bare W(110), reaction Hf(NMe2)4 → Hf(NMe2)3* + NMe2* (Hf(NMe2)4 = tetrakis(dimethylamido)hafnium) at a full inhibitor layer of butanethiol (bound by BuSH → C4H9* + S* + ½ H2; 2.7 per nm²), less one molecule per cell,, 1.48 nm² cell by r²SCAN+rVV10 → transition-state Hf–N distance (reacting atoms) 2.91 Å, transition-state N–W distance (reacting atoms) 2.09 Å
bare Ru(0001), reaction [C6H6N]* + Hf(MeCp)2Me(OMe) → Me* + [C6H6N]Hf(MeCp)2(OMe)* (Hf(MeCp)2Me(OMe) = methoxo(methyl)bis(methylcyclopentadienyl)hafnium) at a full inhibitor layer of aniline (bound by aniline → C6H6N* + ½ H2; 1.9 per nm²), 1.57 nm² cell by r²SCAN+rVV10 → transition-state Hf–N distance (reacting atoms) 2.88 Å, transition-state Hf–C distance (reacting atoms) 2.61 Å, transition-state C–Ru distance (reacting atoms) 2.21 Å
amorphous Si3N4 with 4.3 NH2 and 4.3 NH per nm², reaction N-H* + HfI4 → N-HfI3* + HI at a full inhibitor layer of butanal (bound by butanal → C4H8O*; 0.9 per nm²), 1.16 nm² cell by r²SCAN+rVV10 (remark: one patch of a glass that a learned potential made; the slab has a lower form) → transition-state Hf–N distance (reacting atoms) 2.14 Å, reacting N-H distance at the transition state (shorter of two) 1.27 Å, longer of the two reacting N-H distances at the TS 2.97 Å, transition-state Hf–I distance (reacting atoms) 6.22 Å, transition-state H–I distance (reacting atoms) 4.11 Å
bare Cu(111), reaction Hf(NMe2)4 → Hf(NMe2)3* + NMe2* (Hf(NMe2)4 = tetrakis(dimethylamido)hafnium) at a full inhibitor layer of trichloro(propyl)silane (bound by Si(nPr)Cl3 → SiC3H7Cl2* + Cl*; 2.0 per nm²), 1.48 nm² cell by r²SCAN+rVV10 (remark: the inhibitors move aside, over an unknown barrier) → transition-state Hf–N distance (reacting atoms) 3.49 Å, transition-state N–Cu distance (reacting atoms) 1.94 Å